First-principles data

PBEsol predicts that SrNdCrO4 in I4mm has a cell parameter a of 3.807 Å, a unit-cell edge length c of 12.19 Å, a crystal density of 6.538 g/cm^3, an average nearest-neighbor distance of 2.064 Å and a mean Cr–neighbor distance (6 nearest neighbors) of 1.941 Å. PBEsol gives Co3Si2 in P-6m2 a cell parameter a of 3.751 Å, a unit-cell edge length c of 4.712 Å, a crystal density of 6.738 g/cm^3, an average nearest-neighbor distance of 2.250 Å and a separation of the closest pair of atoms of 2.166 Å. r2SCAN predicts that TaNb3O8 in Cmmm has a cell parameter a of 6.871 Å, a b-axis length of 6.974 Å, a unit-cell edge length c of 5.920 Å, a crystal density of 6.880 g/cm^3, an average nearest-neighbor distance of 1.997 Å and a separation of the closest pair of atoms of 1.943 Å. PBEsol predicts that N_O in HfO2 in P42/nmc (doped with 6.25% nitrogen and biaxially strained by -2% in the (001) plane) has a cell parameter a of 3.481 Å, a unit-cell edge length c of 5.215 Å, a mean dopant–neighbour distance over the 2 closest atoms of 2.075 Å and a volume change per atom of 0.671 %. r2SCAN gives MgZn4S5 in R3m a cell parameter a of 3.843 Å and a unit-cell edge length c of 47.24 Å. PBE predicts that P_N (next to 2 Ti and 4 Zr) in ZrTiN2 in P4/mmm (1/16 substitution) has a cell parameter a of 3.197 Å, a unit-cell edge length c of 4.465 Å, a mean dopant–neighbour distance over the 6 closest atoms of 2.379 Å and a volume change per atom of 3.728 %. PBEsol gives Si3Ge7 in R3m a cell parameter a of 3.966 Å and a unit-cell edge length c of 48.52 Å. PBEsol gives O_Cl in LiCl in Immm (+1.6% biaxial strain in the (110) plane, 1/16 doping) a cell parameter a of 3.479 Å, a b-axis length of 3.636 Å, a unit-cell edge length c of 5.142 Å, a mean dopant–neighbour distance over the 6 closest atoms of 2.324 Å and a volume change per atom of -2.019 %.